Computed values

r2SCAN+rVV10 with HSE06 band edges predicts that Pbca PdS2(001) on C2221 BaNb2O6(021) has a valence-band edge of PdS2 above that of BaNb2O6 of 2.07 eV and a conduction-band edge of PdS2 above that of BaNb2O6 of -1.36 eV.
r2SCAN+rVV10 with HSE06 band edges gives P63/mmc BN(0001) on Pnma ThS2(001) a valence-band edge of BN above that of ThS2 of -1.68 eV and a conduction-band edge of BN above that of ThS2 of 2.18 eV.
r2SCAN+rVV10 with HSE06 band edges gives a P-3m1 MgI2(01-11)/P42/mnm MnF2(100) stack a valence-band edge of MgI2 above that of MnF2 of 0.627 eV and a conduction-band edge of MgI2 above that of MnF2 of -0.0520 eV.
r2SCAN+rVV10 with HSE06 band edges predicts that a Pca21 HfO2(110)/F-43m ZnSe(110) stack has a valence-band edge of HfO2 above that of ZnSe of -2.43 eV and a conduction-band edge of HfO2 above that of ZnSe of 1.27 eV.
r2SCAN+rVV10 with HSE06 band edges gives a Fm-3m BaS(100)/Fm-3m RbI(100) stack a valence-band edge of BaS above that of RbI of 0.638 eV and a conduction-band edge of BaS above that of RbI of -0.902 eV.
Measurements on the interface of CdS with CuInSe2 find a valence band offset of 0.8 eV (CuInSe2's edge is the higher, film, Cu-poor polycrystalline CuInSe2, chemical-bath CdS, S/Se intermixed interface, photoelectron spectroscopy) and a conduction band offset of 0.31 eV (in size, (001) face, CdS on decapped CuInSe2(001), photoemission). r2SCAN+rVV10 with HSE06 band edges predicts that an I-42d CuInSe2(101)/P63mc CdS(10-10) stack has a valence-band edge of CuInSe2 above that of CdS of 1.13 eV and a conduction-band edge of CuInSe2 above that of CdS of -0.320 eV.
r2SCAN+rVV10 with HSE06 band edges gives a Fm-3m KCl(110)/F-43m AlSb(110) stack, coincidence cell 2 a valence-band edge of KCl above that of AlSb of -4.61 eV and a conduction-band edge of KCl above that of AlSb of 0.428 eV.
r2SCAN+rVV10 with HSE06 band edges predicts that R-3 ZnGeO3(0001) on P63mc CdS(0001)A has a valence-band edge of ZnGeO3 above that of CdS of -1.23 eV and a conduction-band edge of ZnGeO3 above that of CdS of 1.04 eV.
r2SCAN+rVV10 with HSE06 band edges predicts that R-3m CaCN2(01-12) on Fd-3m Ca2Ta2O7(110) has a valence-band edge of CaCN2 above that of Ca2Ta2O7 of 0.615 eV and a conduction-band edge of CaCN2 above that of Ca2Ta2O7 of 1.76 eV.
r2SCAN+rVV10 with HSE06 band edges predicts that a Fm-3m CaO(100)/F-43m BN(100) stack, coincidence cell 2 has a valence-band edge of CaO above that of BN of -1.13 eV and a conduction-band edge of CaO above that of BN of -1.61 eV.
r2SCAN+rVV10 with HSE06 band edges gives Fd-3m MgAl2O4(111) on R-3m Sr3V2O8(0001) a valence-band edge of MgAl2O4 above that of Sr3V2O8 of 1.12 eV and a conduction-band edge of MgAl2O4 above that of Sr3V2O8 of 3.16 eV.
r2SCAN+rVV10 with HSE06 band edges gives a Fm-3m CaF2(111)/Cmcm BaZnOS(001) stack a valence-band edge of CaF2 above that of BaZnOS of -5.51 eV and a conduction-band edge of CaF2 above that of BaZnOS of 0.608 eV.
r2SCAN+rVV10 with HSE06 band edges predicts that a Fm-3m NaCl(100)/R-3m NaErS2(10-14) stack, coincidence cell 3 (remark: 4f levels left out) has a valence-band edge of NaCl above that of NaErS2 of -2.29 eV and a conduction-band edge of NaCl above that of NaErS2 of 1.26 eV.
r2SCAN+rVV10 with HSE06 band edges gives R-3c GaF3(01-12) on P63mc ZnO(10-10) a valence-band edge of GaF3 above that of ZnO of -4.40 eV and a conduction-band edge of GaF3 above that of ZnO of 0.840 eV.
r2SCAN+rVV10 with HSE06 band edges gives a Fm-3m SrO(100)/Pm-3m SrZrO3(100) stack a valence-band edge of SrO above that of SrZrO3 of -0.932 eV and a conduction-band edge of SrO above that of SrZrO3 of -1.01 eV.
r2SCAN+rVV10 with HSE06 band edges gives a P-4m2 AlGaAs2(001) [zincblende (100)]/Pmc21 InGaN2(100) [wurtzite (11-20)] stack a valence-band edge of AlGaAs2 above that of InGaN2 of 0.469 eV and a conduction-band edge of AlGaAs2 above that of InGaN2 of 0.625 eV.
r2SCAN+rVV10 with HSE06 band edges gives a P63mc CdS(0001)B/P-3m1 Li2CeP2(0001) stack, coincidence cell 2 a valence-band edge of CdS above that of Li2CeP2 of -0.699 eV and a conduction-band edge of CdS above that of Li2CeP2 of 0.0572 eV.
r2SCAN+rVV10 with HSE06 band edges gives a Fm-3m NaCl(100)/R-3m RbNdS2(10-14) stack (remark: 4f levels left out) a valence-band edge of NaCl above that of RbNdS2 of -2.25 eV and a conduction-band edge of NaCl above that of RbNdS2 of 1.36 eV.
r2SCAN+rVV10 with HSE06 band edges predicts that Pnnm RuP2(101) on Pm-3m KZnF3(100) has a valence-band edge of RuP2 above that of KZnF3 of 3.78 eV and a conduction-band edge of RuP2 above that of KZnF3 of -1.55 eV.
r2SCAN+rVV10 with HSE06 band edges gives a Fm-3m BaO(100)/R-3m Ba3Nb2O8(01-12) stack a valence-band edge of BaO above that of Ba3Nb2O8 of 2.40 eV and a conduction-band edge of BaO above that of Ba3Nb2O8 of -0.565 eV.
r2SCAN+rVV10 with HSE06 band edges predicts that Fm-3m NaF(100) on Pbam Ca2SnO4(101) has a valence-band edge of NaF above that of Ca2SnO4 of -2.83 eV and a conduction-band edge of NaF above that of Ca2SnO4 of 1.53 eV.
r2SCAN+rVV10 with HSE06 band edges predicts that an I-42d CuAlS2(110)/Pm-3m LaAlO3(110) stack has a valence-band edge of CuAlS2 above that of LaAlO3 of 2.74 eV and a conduction-band edge of CuAlS2 above that of LaAlO3 of 1.01 eV.
r2SCAN+rVV10 with HSE06 band edges predicts that a P63/mmc MoS2(0001)/I4/mmm Ba2ZrS4(110) stack has a valence-band edge of MoS2 above that of Ba2ZrS4 of 0.485 eV and a conduction-band edge of MoS2 above that of Ba2ZrS4 of 0.569 eV.
r2SCAN+rVV10 with HSE06 band edges gives a Fm-3m SrF2(111)/R-3m RbErS2(0001) stack (remark: 4f levels left out) a valence-band edge of SrF2 above that of RbErS2 of -7.24 eV and a conduction-band edge of SrF2 above that of RbErS2 of -1.33 eV.